{"formula": "CuPt-ordered InAlP₂(112̄0) slab", "sg": "R3m", "case": "slab thickness = 6.0 Å", "xc": "PBEsol", "electron affinity [eV]": 4.93}
{"formula": "BaSnP₂O₈", "sg": "C2/m", "case": "neutral O vacancy (site 2 of 3), pure-element reservoirs, 36-atom supercell", "xc": "PBE", "formation energy E_f [eV]": 3.73}
{"formula": "MgCd4HgSe3S3", "sg": "Cm", "xc": "r2SCAN", "density ρ [g/cm³]": 5.205, "⟨dNN⟩ [Å]": 2.553, "lattice constant a [Å]": 15.61, "b-axis length [Å]": 4.237, "c-axis length [Å]": 10.08, "∠(a, c) of the conventional cell [deg]": 105.4}
{"formula": "SnSi₃", "sg": "R3m", "case": "Sb atom occupying a Sn lattice site, 1 out of 7", "xc": "r2SCAN", "energy of substitution [eV]": 0.56}
{"formula": "In₂Al₃As₅", "sg": "R3m", "xc": "PET-OMAD-S (machine-learned potential)", "Voigt–Reuss–Hill shear modulus [GPa]": 29.64, "polycrystalline Young's modulus (Hill) [GPa]": 76.48, "elastic modulus C11 [GPa]": 106.0, "elastic modulus C12 [GPa]": 41.27, "elastic modulus C13 [GPa]": 33.56, "elastic modulus C33 [GPa]": 118.6}
{"formula": "ZnSnPAs(112̄0) slab", "sg": "R3m", "case": "slab thickness = 8.3 Å", "xc": "PBEsol", "electron affinity [eV]": 4.60}
{"formula": "hexagonal Laves phase LuOs₂", "xc": "r2SCAN", "lattice constant a [Å]": 5.231, "c-axis length [Å]": 8.768, "density ρ [g/cm³]": 17.75, "⟨dNN⟩ [Å]": 2.738, "mean nearest-neighbour (NN) distance of lutetium for a coordination number of 16 [Å]": 3.125, "lab value": "a = 5.254, c = 8.661 Å (C14)"}
{"formula": "HfVPt₅NiSi₈", "sg": "Pm", "xc": "revTPSS", "D(E) averaged from about 0.4 eV below to about 0.4 eV above EF [states/eV per atom]": 0.422}
{"formula": "MgHfOs₂C₄", "sg": "P4mm", "case": "neutral C vacancy (site 2 of 4), pure-element reservoirs, 32-atom supercell", "xc": "PET-OMAD-S (machine-learned potential)", "formation energy E_f [eV]": 0.17}
{"formula": "B2 FeRh", "sg": "Pm-3m", "case": "(110) surface, 17.0 Å film", "xc": "PBE", "⟨dNN⟩ [Å]": 2.578, "vertical distance between the film's topmost and bottommost nuclei [Å]": 14.98, "minimum nearest-neighbour distance [Å]": 2.508}
{"formula": "Ti₂Pt₂GeSi", "sg": "R3m", "case": "neutral Si vacancy, pure-element reservoirs, 24-atom supercell", "xc": "PBEsol", "formation energy E_f [eV]": 4.30}
{"formula": "Fe5Ni3B4", "sg": "Pm", "xc": "PBE", "net magnetic moment μ [Bohr magnetons per atom]": 0.88}
{"formula": "wurtzite SiGe", "sg": "P6₃mc", "xc": "GFN1-xTB (tight binding)", "mean atomic volume [A^3/atom]": 23.2}
{"formula": "TiIn₃O₆", "sg": "R3", "xc": "PBEsol", "calculated energy band gap [eV]": 0.00}
{"formula": "SnSi₅C₆", "sg": "Cm", "case": "Al atom occupying a Sn lattice site, 1 out of 4", "xc": "GFN1-xTB (tight binding)", "calculated maximum gap around the Fermi energy [eV]": 1.673, "calculated energy separation between the highest filled and lowest empty states [eV]": 0.000}
{"formula": "W₄SSe₇", "sg": "P3m1", "case": "vanadium atom occupying a W lattice site (site 3 of 4), 1 out of 12", "xc": "PBE+D3(BJ)", "remark": "doubtful", "net spin magnetic moment per cell [μB]": 0.114, "largest atomic spin magnetic moment [μB]": 0.060}
{"formula": "CuP₂(001) slab", "sg": "P2₁/c", "case": "slab thickness = 7.0 Å", "xc": "PBE", "specific surface energy [J/m2]": 1.14}
{"formula": "rocksalt AgCl(001) slab", "sg": "Fm3̄m", "case": "slab thickness = 8.4 Å", "xc": "LDA", "remark": "doubtful: it includes the strain energy of another functional's geometry", "specific surface energy [J/m2]": 0.36}
{"formula": "FePd(112̄0) slab", "sg": "R3̄m", "case": "slab thickness = 5.4 Å", "xc": "PBE", "⟨dNN⟩ [Å]": 2.515, "vertical distance between the film's topmost and bottommost nuclei [Å]": 4.113, "minimum nearest-neighbour distance [Å]": 2.428}
{"formula": "TaNbCo₄", "sg": "F4̄3m", "case": "neutral Co on the Nb site, 24 atoms/cell", "xc": "PBEsol", "D(E) averaged from about 0.4 eV below to about 0.4 eV above EF [states/eV per atom]": 1.425, "DOS spin polarization near EF [%]": -18.45, "largest atomic spin magnetic moment [μB]": 1.263}
{"formula": "Fe₂Ni", "sg": "P3̄m1", "xc": "LDA", "mean atomic volume [A^3/atom]": 10.4}
{"formula": "BiSb₃Se₃Te₃", "sg": "Cm", "case": "2D form, 1-layer", "xc": "LAK", "remark": "doubtful", "VBM depth below vacuum [eV]": 4.91}
{"formula": "TiMoN2", "sg": "P-6m2", "case": "(11-20) surface, 7.1 Å film", "xc": "PBEsol", "D(E) averaged from about 0.2 eV below to about 0.2 eV above EF [states/eV per atom]": 0.653}
{"formula": "LuNbO₄(001) slab", "sg": "P2₁", "case": "slab thickness = 16.0 Å", "xc": "LAK", "calculated minimum direct band gap [eV]": 2.971}
{"formula": "In₆P₃As₂Sb", "sg": "P1", "case": "neutral interstitial In, 24 atoms/cell", "xc": "revTPSS", "calculated energy separation between the highest filled and lowest empty states [eV]": 0.000}
{"formula": "cubic BaTiO3", "sg": "Pm-3m", "xc": "LDA", "average electronic part of the relative permittivity": 6.803, "directionally averaged long-wavelength refractive index": 2.608, "refractive index difference ne − no": 0.000, "lab value": "refractive index 2.4 (cubic perovskite, single crystal); BaTiO3 (P4mm): electronic permittivity 5.4, size of the birefringence 0.056 (single crystal, at 546 nm, 298 K)"}
{"formula": "In₂GaAlN₄", "sg": "Pm", "case": "neutral Ga vacancy, pure-element reservoirs, 32-atom supercell", "xc": "PBE", "formation energy E_f [eV]": 6.43}
{"formula": "HfZrTi₂Nb₂N₆", "sg": "C2", "xc": "r2SCAN", "calculated energy band gap [eV]": 0.00}
{"formula": "Y₂ScInN₄", "sg": "R3̄m", "case": "Sn atom occupying a Sc lattice site, 1 out of 4", "xc": "MACE-MPA-0 (machine-learned potential)", "energy of substitution [eV]": 4.99}
{"formula": "TiSi₃C₄", "sg": "P3m1", "case": "Sb atom occupying a Si lattice site (site 1 of 3), 1 out of 12", "xc": "r2SCAN", "calculated maximum gap around the Fermi energy [eV]": 1.692, "calculated energy separation between the highest filled and lowest empty states [eV]": 0.000}
{"formula": "NiSi", "case": "slab cut parallel to the (100) plane, ~8 Å thick, outermost Si replaced by Ge", "xc": "LDA", "D(E) averaged from about 0.2 eV below to about 0.2 eV above EF [states/eV per atom]": 0.558}
{"formula": "TaNbP₂", "sg": "Imm2", "case": "neutral Nb vacancy, pure-element reservoirs, 36-atom supercell", "xc": "MACE-MPA-0 (machine-learned potential)", "formation energy E_f [eV]": 3.05}